First-principles data

Q: What does LAK on r2SCAN+rVV10 geometries give for Mo-site-doped 2H-MoTe₂ (P63/mmc) with an atomic ratio Sn/(Mo + Sn) of 4.17% (5.4×10²⁰ cm⁻³) (layered bulk, neutral dopants in a periodic supercell, undoped r2SCAN+rVV10 lattice parameters, without SOC) (remark: not checked against measurements)?
A: The total moment μ_tot per dopant is 2 Bohr magnetons, the Sn magnetic moment is -0.03 Bohr magnetons and the spin magnetic moment on the atoms coordinating Sn is -0.07 Bohr magnetons.

Q: What does HSE06 on r2SCAN geometries give for Tl-doped 3C-SiC (F-43m) with 3.12% of the C sites substituted (1.5×10²¹ cm⁻³) (neutral dopants in a periodic supercell, undoped r2SCAN lattice parameters, without SOC) (remark: not checked against measurements)?
A: The total moment μ_tot per dopant is 1 Bohr magnetons, the Tl magnetic moment is 0.22 Bohr magnetons and the spin magnetic moment on the atoms coordinating Tl is 0.19 Bohr magnetons.